Computed values

crystal & space group & case & theory & remark & result \\
\hline
Mg3ZnO4 & P4/mmm & - & LDA & - & volume 9.1 Å³ per atom \\
NaYF4 & R-3m & under 2.5 GPa & LDA & - & calculated band gap 6.89 eV \\
SnBi2S2Te2 & I-4m2 & - & SCAN & doubtful: it includes the strain energy of another functional's geometry & formation energy -0.08 eV per atom \\
AgAl5S8 & F-43m & under 9 GPa & optB88-vdW & - & electron effective mass 0.26 electron masses \\
LiCa2Mg & Fm-3m & - & PBEsol & - & density of states within about 0.2 eV of the Fermi level 1.101 states/eV per atom; mean Fermi velocity 4.395 10⁵ m/s \\
α-PtO2 & P-3m1 & - & PBE+D3(BJ) & - & volume 11.8 Å³ per atom \\
Ti2W5 & Fmmm & - & PBEsol & - & longest distance from Ti to its first shell of neighbours 2.739 Å \\
NaMgNdHg & F-43m & uniaxial strain ∥ [001]: -1% & r2SCAN & not the ground state & density of states within about 0.2 eV of the Fermi level 1.669 states/eV per atom; mean Fermi velocity 1.877 10⁵ m/s; spin polarisation near the Fermi level 44.47 %; largest spin moment on one atom 3.265 μB; energy relative to the unstrained cell -4.595 meV/atom; uniaxial stress, positive in tension -0.048 GPa \\